r2SCAN+rVV10 gives a polar Pca2_1 HfO2(111) slab between the (0001) faces of two ruthenium electrodes shorted together (6 cation planes thick, hcp Ru strained to fit the film, abrupt single-domain model, polarization counted from cubic fluorite, with 1/2 O removed and 1/2 F added for each outermost cation at its top interface, polarized toward the top interface, planes counted from the interface that the polarization points away from) (remark: not checked against measurements) a mean Bader charge per cation in cation plane 1 of 2.57 e, a mean Bader charge per cation in cation plane 2 of 2.66 e, a mean Bader charge per cation in cation plane 3 of 2.66 e, a mean Bader charge per cation in cation plane 4 of 2.66 e, a mean Bader charge per cation in cation plane 5 of 2.66 e and a mean Bader charge per cation in cation plane 6 of 2.45 e.